Computed values

Compound; Symmetry; Case; Functional; Result
Au7Al3; C2/m; -; PET-OMat-S (machine-learned potential); lowest Γ-point phonon frequency excluding acoustic modes (imaginary reported as negative) 21.35 cm-1
CeV2; P6/mmm; -; LDA; "average DOS within approximately ±0.2 eV of the Fermi level 1.787 states/eV per atom; Fermi-surface average of vF 2.371 10⁵ m/s"
Ca2MgAg4Al3; P-4m2; -; MACE-MPA-0 (machine-learned potential); bulk modulus K 54 GPa
HfPtSSe3; Pm; -; RS-DDH; calculated Eg 0.82 eV
Ir3Co4Rh; P4mm; -; optPBE-vdW; formation energy per atom 0.04 eV/atom
ordered Sn0.625Ge0.375O; P4mm; under biaxial strain of -0.75% in the (001) plane; r2SCAN+rVV10; "strain energy 1.349 meV atom⁻¹; average in-plane normal stress (+ tensile, − compressive) -1.622 GPa"
Gd2S3-type Sc2O3; Pnma; -; rigid-ion Morse (force field); total energy with respect to the Pbca structure 234.4 meV atom⁻¹
Bi2O2Te; I4/mmm; -; GGA-PBEsol; average volume per atom 19.9 Å3/atom
HfCl2; Fmm2; -; r2SCANh+SOC; calculated Eg 1.40 eV
CoPdSn2; P-3m1; -; vdW-DF; lowest Γ-point phonon frequency excluding acoustic modes (imaginary reported as negative) 120.4 cm-1
Mg6SnAl; P4/mmm; -; SevenNet-l3i5 (machine-learned potential); "Hill shear modulus 7.83 GPa; VRH Young's modulus 22.12 GPa; elastic stiffness constant C11 57.87 GPa; elastic stiffness constant C12 34.44 GPa; elastic stiffness constant C13 34.36 GPa; elastic stiffness constant C33 56.38 GPa"
Mn2Au4Cu3; C2/m; -; GGA-PBEsol; formation energy per atom -0.02 eV/atom
NiAs-type AlAs; P6_3/mmc; under biaxial strain of +2% in the (0001) plane; HSE; "average DOS within approximately ±0.2 eV of the Fermi level 0.117 states/eV per atom; strain energy 7.560 meV atom⁻¹; average in-plane normal stress (+ tensile, − compressive) 3.545 GPa"
R-Nb2O5; -; -1.2% uniaxial strain parallel to [001]; PET-OMat-S+D3(BJ) (machine-learned potential); "strain energy 1.495 meV atom⁻¹; uniaxial normal stress (compression negative) -2.740 GPa"
MoMnIr2; P4/mmm; -; MACE-MPA-0 (machine-learned potential); "Hill shear modulus 169.0 GPa; VRH Young's modulus 415.3 GPa; elastic stiffness constant C11 396.7 GPa; elastic stiffness constant C12 160.5 GPa; elastic stiffness constant C13 173.4 GPa; elastic stiffness constant C33 506.3 GPa"
ordered GaSb0.5P1.5; P3m1; at the lattice parameters of Ga2AlP3; GGA-PBEsol; calculated Eg 0.00 eV